First-principles data

| compound | system | functional | remark | Vineyard attempt frequency (along [-100]) [THz] | magnitude of the saddle's imaginary frequency (along [-100]) [THz] |
|---|---|---|---|---|---|
| the Ti adatom on Si-terminated C54 TiSi2(011) | top atoms shifted to the lowest form found in the cut's own cell, with a the shortest axis and c the longest | r2SCAN | not checked against measurements; its lowest form is Si vacancy plus Si adatom plus Ti adatom; a lower path may exist; a lower form of the defect may exist; uses lower magnetic states in which it wasn't relaxed; this form of the face wouldn't be stable in equilibrium | 90 | 2.0 |